First-principles data

- WBa2O4 in I4/mmm: HSE06 formation energy from the elements -2.4 eV/atom
- ordered GaTe0.5S0.5 in P63mc: LDA formation energy from the elements -0.4 eV/atom
- SnLi2F6 in P-31m: TM formation energy from the elements -2.9 eV/atom
- CsSnI3 in I4/mcm: HSE06 formation energy from the elements -1.1 eV/atom